Simulation summary

We ran BEEF-vdW on Mg2HgZnTe4 (P-4m2) and found that its lowest optical phonon at the zone centre (negative if imaginary) is 24.30 cm⁻¹.
We ran r2SCAN on Al3GaAs2PSb (Cm) and found that its energy of formation is -0.5 eV/atom.
When RhScLiAs (F-43m) is calculated with PBEsol, the hole mass (harmonic mean over directions) is 0.327 m_e, the shear modulus (Hill average) is 54.31 GPa, the Young's modulus (Hill average) is 142.4 GPa, the elastic constant C11 is 164.6 GPa and the elastic constant C12 is 106.2 GPa.
When Ge3Si5 (R3m) (-1.6% uniaxial strain along [0001]) is calculated with GFN1-xTB (tight binding), the lowest optical phonon at the zone centre (negative if imaginary) is 51.76 cm⁻¹.
When InNiTi (P63/mmc) (in the TiPtIn lattice) is calculated with r2SCAN+rVV10, the net moment is 0.3 μB/atom.
When GaIn3Te10 (Cm) is calculated with r2SCAN+D3(BJ), the mean distance from In to its 4 nearest neighbours is 2.822 Å and the mean distance from Ga to its 4 nearest neighbours is 2.675 Å.
We ran PET-OMat-S (machine-learned potential) on BaCuBiTe3 (P21/m) and found that its energy of formation is -0.7 eV/atom.
When In2C3N6 (C2/m) is calculated with HSE06, the shortest distance from C to its first shell of neighbours is 1.178 Å and the longest distance from C to its first shell of neighbours is 1.273 Å.
We ran HSE06 on TiCu2Ga (P4/mmm) and found that its density of states within about 0.2 eV of the Fermi level is 0.696 states/eV per atom and its mean Fermi velocity is 4.336 10⁵ m/s.
When Pb3GeSn2S2Se4 (Amm2) is calculated with PBEsol, the highest zone-centre vibration of the computed cell is 210.5 cm⁻¹.
When La3Ca (P-6m2) (in the CaY3 lattice) is calculated with PBEsol (remark: doubtful), the mean Fermi velocity is 2.018 10⁵ m/s.
When SnCuCa2N (P4/mmm) is calculated with r2SCAN, the energy of formation is -0.5 eV/atom.
When PtCuCaSi2 (I-4m2) ((001) in-plane biaxial strain of +2.4%) is calculated with PBEsol, the volume is 17 Å³/atom.
We ran r2SCAN+D3(BJ) on H2InF5 (P1) and found that its mean electron mass is 0.59 m_e.
When Sr2AlNbO6 (Fm-3m) (+1% biaxial strain in the (111) plane) is calculated with PET-OMAD-S (machine-learned potential), the energy relative to the unstrained cell is 2.583 meV/atom and the mean in-plane stress, positive in tension is 3.494 GPa.
When Rh2AlSi (P4/mmm) is calculated with r2SCAN, the volume is 13 Å³/atom.
When D019 Mn3Ge is calculated with r2SCAN (remark: without LO-TO splitting), the top optical phonon is 275 cm-1.
When pyrite-type magnesium peroxide (-3% strain applied along the [001] axis) is calculated with HSE06, the volume is 9 Å³/atom.
When RuCoNbSi2 (I-4m2) is calculated with PBEsol, the density of states within about 0.2 eV of the Fermi level is 0.621 states/eV per atom, the shear modulus (Hill average) is 88.78 GPa, the Young's modulus (Hill average) is 234.7 GPa, the elastic constant C11 is 316.6 GPa, the elastic constant C12 is 152.5 GPa and the elastic constant C13 is 172.2 GPa.
When InAgZr (F-43m) is calculated with r2SCAN (remark: without LO-TO splitting), the top optical phonon is 185 cm-1.
When NdTeF (Cmme) is calculated with PBEsol, the volume is 21 Å³/atom.
When Nb3TaC3 (R3m) is calculated with PBEsol, the volume is 12 Å³/atom.
We ran PBEsol on Sn3Ge5 (P-4m2) and found that its density of states within about 0.2 eV of the Fermi level is 0.065 states/eV per atom.
When wurtzite beryllium sulfide (P63mc) ((0001) in-plane biaxial strain of +1%) is calculated with AM05, the calculated smallest direct gap is 4.940 eV.